Within DFT-PBEsol, the point defect Cd_Al in YAP (yttrium orthoaluminate) (1/8 substitution) is found to have a net magnetic moment of the simulation cell (spin only) of 1 μB and a largest single-site spin moment (m_max) of 0.152 μB. The point defect Zn_Na (site 2 of 2) in KNa₂BiBr₆ (No. 146) (1/6 substitution) was studied in PBEsol+D3, where its net magnetic moment of the simulation cell (spin only) equals 1 μB and its largest single-site spin moment (m_max) equals 0.336 μB.